formula  symmetry  system  theory  remark  result
monoclinic hafnium(IV) oxide  -  C interstitial ($\mathrm{C_{i}}$), net spin 1 μB at charge -3 and 0 μB at charge -4, in a metastable form at charge -3  HSE06 + one-dimensional multiphonon theory  one charge is never the lowest (negative U); the same atoms are lower as another defect; other routes probably dominate; the repulsion is overstated; depends on where the coupling is taken; such values missed their lab check badly, and real capture can be far faster  electron capture cross section by direct multiphonon emission at 300 K for the defect in charge state -3 4.3e-22 cm²; electron capture cross section by direct multiphonon emission at 150 K for the defect in charge state -3 6.7e-24 cm²; electron capture cross section by direct multiphonon emission at 450 K for the defect in charge state -3 3e-21 cm²; C$_n$ (300 K, direct multiphonon capture, defect charge q = -3 before capture) 4e-15 cm³/s; activation energy of the electron capture cross-section near 300 K, charge state -3 0.14 eV
4H-carborundum  -  complex of the C vacancy and Si-site Ti (VC–TiSi), on the hexagonal site of C and the quasi-cubic site of Si, net spin 1 μB at charge +1 and 0 μB at charge 0  DD-r²SCAN + one-dimensional multiphonon theory with HSE06 coupling  the spin is unsure; a lower electronic state was found; such values missed their lab check badly, and real capture can be far faster  direct non-radiative multiphonon capture cross-section for holes at 300 K, defect initially in charge state 0 9e-21 cm²
β-trisilicon tetranitride  P6$_3$/m  Si-site Ti (TiSi), net spin 0 μB at charge 0 and 1 μB at charge -1  HSE06 + one-dimensional multiphonon theory  such values missed their lab check badly, and real capture can be far faster  electron capture cross section by direct multiphonon emission at 300 K for the defect in charge state 0 1.8e-18 cm²; electron capture cross section by direct multiphonon emission at 150 K for the defect in charge state 0 1.7e-18 cm²; electron capture cross section by direct multiphonon emission at 450 K for the defect in charge state 0 3.2e-18 cm²; C$_n$ (300 K, direct multiphonon capture, defect charge q = 0 before capture) 2.5e-11 cm³/s; activation energy of the electron capture cross-section near 300 K, charge state 0 0.02 eV
GaN (gallium mononitride)  -  Ga interstitial ($\mathrm{Ga_{i}}$), net spin 1 μB at charge +2 and 0 μB at charge +1  DD-r²SCAN + one-dimensional multiphonon theory with HSE06 coupling  one vibration describes it poorly; such values missed their lab check badly, and real capture can be far faster  direct non-radiative multiphonon capture cross-section for holes at 300 K, defect initially in charge state +1 1.2e-24 cm²